ScZrTaOs3 (P4mm, no. 99) / r²SCAN / density: 14.74 g/cm³ / energy above competing phases: 39 meV/atom / cohesive energy: 7.53 eV/atom / states at Fermi level: 0.19 per eV per atom
Y3TaO7(100) [C2221] with a copper(I) chloride (110) [F-43m] overlayer, coincidence cell 2 / r²SCAN+rVV10 with HSE06 band edges / valence offset (film less substrate): 1.63 eV / conduction offset (film less substrate): -1.07 eV